{"compound": "wurtzite AlN", "space_group": "P6_3mc, #186", "system": "antimony-for-nitrogen substitution (Sb_N), charge +1, spin 1/2, about C3v symmetry, nucleus: Sb with 4 Al at 2.39 to 2.55 Å, part of the defect and with the most spin", "method": "hybrid DFT (HSE06)", "¹²¹Sb nuclear quadrupole coupling constant [MHz]": -848, "quadrupole asymmetry parameter": 0.00, "local spin population from Voronoi analysis [electrons]": 0.445, "atomic s spin population ρs (PAW sphere) [electrons]": 0.010, "p-projected spin magnetization within the atom's PAW sphere [electrons]": 0.328, "f component of the site's PAW-sphere spin magnetisation [electrons]": 0.001}
{"compound": "hexagonal La2O3", "space_group": "P-3m1, #164", "system": "antimony-for-lanthanum substitution (Sb_La), charge +1, spin 1/2, about C3v symmetry, nucleus: Sb with 4 O at 1.99 Å, part of the defect and with the most spin", "method": "r²SCAN on HSE06 geometries", "remark": "this charge is never the stable one", "¹²¹Sb nuclear quadrupole coupling constant [MHz]": 130, "local spin population from Voronoi analysis [electrons]": 0.364}